At the DSH level, Li3SbS3Te (R3m) shows a theoretical smallest direct gap of 3.856 eV.